Computed values

BiOF (R-3m)
functional: HSE06@PBE
theoretical band-gap energy: 4.2 eV
experiment: BiOF (matlockite (PbFCl) type, P4/nmm): band gap 3.6 eV